| crystal | space group | system | method | remark | result |
|---|---|---|---|---|---|
| Ti3Sn | Cmcm | - | AM05 | - | electronic DOS in a window of about ±0.2 eV centered on the Fermi energy 1.122 states/eV per atom |
| SrAgO2 | Cmmm | - | SCAN | doubtful: it includes the strain energy of another functional's geometry | E_form -1.66 eV per atom |
| WCo4Al3 | I4/mmm | - | r²SCAN | - | electronic DOS in a window of about ±0.2 eV centered on the Fermi energy 0.280 states/eV per atom; spin polarisation near the Fermi level 82.56 %; maximum atom-resolved spin moment 0.913 μ_B |
| BaPt3 | R-3m | - | r²SCAN | - | lowest optical phonon frequency at Γ (imaginary shown as negative) 27.57 cm^-1 |
| Hf2CrN3 | Immm | -0.75% (001) biaxial strain | HSE06 | - | volume per atom 10.9 Å³ per atom |
| ordered Cs0.75K0.25HO | P1 | - | r²SCAN | - | avg. distance from Cs to its 9 NNs 3.049 Å |
| HfZrSnS6 | Cm | +2% (001) biaxial strain | r2SCAN+D3(BJ) | - | lowest optical phonon frequency at Γ (imaginary shown as negative) 50.97 cm^-1 |
| ordered In0.4Al0.6As0.8P0.2 | R3m | - | GGA-PBEsol | - | direction-averaged hole mass mh (harmonic mean) 0.158 m₀; shear modulus (VRH average) 34.48 GPa; Young's modulus (Voigt–Reuss–Hill average) 88.31 GPa; elastic stiffness coefficient c11 119.1 GPa; elastic stiffness coefficient c12 43.66 GPa |
| InGaB2N4 | I-42m | +1.6% uniaxial strain along [001] | r²SCAN | - | calculated E_gap 2.22 eV |
| Mg3Pt3Ge | R-3m | with the lattice vectors of Mg3Rh3Ge | HSE06 | - | electronic DOS in a window of about ±0.2 eV centered on the Fermi energy 0.287 states/eV per atom |
| ordered Sc0.5In0.5ZrN2 | Cmmm | - | GGA-PBEsol | - | bulk elastic modulus 231 GPa |
| Li3Tl2Br5 | C2/m | +1% biaxial strain in the (001) plane | r²SCAN | - | E_strain 0.646 meV atom⁻¹; mean in-plane stress σ∥ (positive = tensile) 0.370 GPa |